DFT results

We ran transition-state theory on HSE06-D3(BJ)//r2SCAN+rVV10 on tricarbonyl(trimethylenemethane)ruthenium adsorbed on (101)-oriented α-cristobalite SiO2 with surface Si–H species at an areal density of 4.9 nm⁻² (1.63 nm² supercell, gas pressure 10 Pa) (remark: not checked against measurements) and found that its log10 θ_mol,eq (fractional, non-reactive) at 250 °C is -9.0. When MoCl5 adsorbed on a full inhibitor layer of acetic acid (bound by AcOH + OH* → C2H3O2* + H2O; 4.1 per nm²) on a-TiO2 (4.1 OH/nm²) (1.46 nm² supercell, gas pressure 10 Pa) is calculated with transition-state theory on rev-vdW-DF2//r2SCAN+rVV10 (remark: not checked against measurements; one patch of a glass that a learned potential made; with estimated vibrations), the log10 θ_mol,eq (fractional, non-reactive) at 400 °C is -7.9. We ran transition-state theory on rev-vdW-DF2//r2SCAN+rVV10 on tetrakis(ethylmethylamido)hafnium adsorbed on a full inhibitor layer of acetylacetone (enol) (bound by Hacac → C5H7O2* + ½ H2; 2.7 per nm²) on clean Cu(111) surface (1.48 nm² supercell, gas pressure 10 Pa) (remark: not checked against measurements; the inhibitors move aside, over an unknown barrier; with estimated vibrations) and found that its log10 θ_mol,eq (fractional, non-reactive) at 250 °C is -7.8. When bis(ethylcyclopentadienyl)ruthenium adsorbed on a full inhibitor layer of butylphosphonic acid (bound by BuPO3H2 + H* → PC4H10O3* + H2; 5.1 per nm²), less one molecule per cell, on Si(100)-(2×1), with one H on each dimer atom (1.18 nm² cell, gas at 10 Pa) is calculated with transition-state theory on HSE06-D3(BJ)//r2SCAN+rVV10 (remark: not checked against measurements; with estimated vibrations), the log10 θ_mol,eq (fractional, non-reactive) at 250 °C is -8.0. We ran transition-state theory on r2SCAN+rVV10 on (cyclopentadienyl)tris(dimethylamido)hafnium adsorbed on a full inhibitor layer of acetic acid (bound by AcOH → C2H3O2* + ½ H2; 7.6 per nm²) on clean Ru(0001) surface (1.57 nm² supercell, gas pressure 10 Pa) (remark: not checked against measurements; with estimated vibrations) and found that its log10 θ_mol,eq (fractional, non-reactive) at 250 °C is -10.4. We ran transition-state theory on rev-vdW-DF2//r2SCAN+rVV10 on tricarbonyl(trimethylenemethane)ruthenium adsorbed on a full inhibitor layer of trimethoxy(propyl)silane (bound by Si(nPr)(OMe)3 + H* → SiC5H13O2* + CH4O; 2.5 per nm²) on a-HfO2 (6.7 OH/nm²) (1.19 nm² supercell, gas pressure 10 Pa) (remark: not checked against measurements; one patch of a glass that a learned potential made; with estimated vibrations) and found that its log10 θ_mol,eq (fractional, non-reactive) at 250 °C is -10.3. We ran transition-state theory on rev-vdW-DF2//r2SCAN+rVV10 on tricarbonyl(trimethylenemethane)ruthenium adsorbed on a full inhibitor layer of ethanol (bound by EtOH + OH* → C2H5O* + H2O; 5.4 per nm²), less one molecule per cell, on a-Al2O3 (7.2 OH/nm²) (1.11 nm² supercell, gas pressure 10 Pa) (remark: not checked against measurements; one patch of a glass that a learned potential made; the slab has a lower form; with estimated vibrations) and found that its log10 θ_mol,eq (fractional, non-reactive) at 250 °C is -8.0. We ran transition-state theory on rev-vdW-DF2//r2SCAN+rVV10 on methoxytrimethylsilane adsorbed on bare TiN(100) surface (1.16 nm² supercell, gas pressure 10 Pa) (remark: not checked against measurements) and found that its log10 θ_mol,eq (fractional, non-reactive) at 250 °C is -7.1.